Calculations on WMo<sub>2</sub>Se<sub>2</sub>S<sub>4</sub> [P3m1] with r2SCAN+rVV10 yield a ⟨q<sub>Bader</sub>⟩(W) of 1.14 e, a ⟨q<sub>Bader</sub>⟩(Mo) of 1.33 e, a ⟨q<sub>Bader</sub>⟩(Se) of -0.56 e and a ⟨q<sub>Bader</sub>⟩(S) of -0.67 e.

Calculations on CuF<sub>2</sub> [Pnma] with r2SCAN+U yield a ⟨q<sub>Bader</sub>⟩(Cu) of 1.46 e and a ⟨q<sub>Bader</sub>⟩(F) of -0.73 e.